Calculated properties

formula & method & remark & log10 of the desorption rate constant in s⁻¹ (200 °C) & log10 of the desorption rate constant in s⁻¹ (300 °C) & log10 of the desorption rate constant in s⁻¹ (400 °C) \\
\hline
AlH(CH$_3$)I adsorbed on Al-terminated γ-TiAl(110) & detailed balance with unit sticking on RPBE//rev-vdW-DF2 & the same calculation in rev-vdW-DF2 missed its lab check on binding energies; some starts fell apart, so it may be short-lived & 5.3 & 7.4 & 8.9 \\